First-principles data

HSE06 on r2SCAN geometries gives an O atom (bonded to 2 In and 1 Ga; to 3 In and 1 Ga without the defect; 3.62 Å from the defect) at an O vacancy (charge +2; the missing O was bonded to 1 In, 1 Ga and 1 Zn; nearest metals Zn at 2.1 Å, In at 2.5 Å, Ga at 3.0 Å, Ga at 3.1 Å and Ga at 3.5 Å) in a-InGaZnO4 (cooling rate 270 K/ps) (remark: such values missed their lab check; a learned potential made the glass) a nuclear quadrupole coupling constant C_Q of ¹⁷O of 4.32 MHz.